DFT results

r2SCAN run on TiGeO4 (Cmmm, #65), on the lattice of ZrGeO4 finished: average electron effective mass = 0.47 mₑ
r2SCAN run on Ru5Ag4 (I4/mmm, #139) finished: unit-cell parameter a = 2.735 Å, lattice parameter c = 36.48 Å, crystal density = 11.40 g/cc, mean nearest-neighbor separation = 2.670 Å